Computed values

r²SCAN run on full-Heusler AlAu2Sc (remark: with spin-orbit coupling) finished: E_compound − E_competing phases = 41 meV per atom